{"formula": "ordered Mg0.5Hg0.5Te", "sg": "Pmn21", "xc": "DFT-PBEsol", "cell volume per atom [Å³/atom]": 34}
{"formula": "Li4OI2", "sg": "I4/mmm", "case": "fixed Li4OBr2 cell", "xc": "r2SCAN+D3(BJ)-ATM", "computed bandgap [eV]": 4.9}
{"formula": "Zr2Te4SeS", "sg": "Pm", "xc": "r2SCAN+D3(BJ)", "formation enthalpy [eV per atom]": -1.0}
{"formula": "Ga2Si2O7", "sg": "Fd-3m", "xc": "r2SCAN0+SOC", "cell volume per atom [Å³/atom]": 8}